{"formula": "Zn2SSe", "sg": "P-4m2", "xc": "revPBE+D3(BJ)", "compression modulus [GPa]": 73}
{"formula": "tetragonal SnZr₂Sr₃O₉", "sg": "P4/mmm, #123", "xc": "SevenNet-l3i5 (machine-learned potential)", "compression modulus [GPa]": 150}
{"formula": "trigonal GeSSe", "sg": "P3m1, #156", "xc": "r2SCAN+rVV10", "compression modulus [GPa]": 41}
{"formula": "Co3Ag3Sb2", "sg": "P4mm", "xc": "PET-OMat-S (machine-learned potential)", "compression modulus [GPa]": 74}
{"formula": "hexagonal B₂NP", "sg": "P6̄m2, #187", "xc": "MACE-MPA-0+D3(BJ) (machine-learned potential)", "compression modulus [GPa]": 121}
{"formula": "trigonal Ga₃PAs₂", "sg": "P3m1, #156", "case": "fixed In₃PAs₂ cell", "xc": "PET-MAD-S 1.6 (machine-learned potential)", "compression modulus [GPa]": 25}
{"formula": "B20 RuGe", "sg": "P213", "xc": "GGA-PBE", "compression modulus [GPa]": 171}
{"formula": "Cu3Au-type Au₃Pd", "xc": "GGA-PBEsol", "compression modulus [GPa]": 181}